crystal	system	functional	remark	ΔE_mix vs. isostructural 2D InGaSe₂ and 2D InAlSe₂ [meV/atom]
GaAl₂In₃Se₆	sheet	DFT (PBE)	doubtful: the cell and its end members may not have kept one structure	-3.574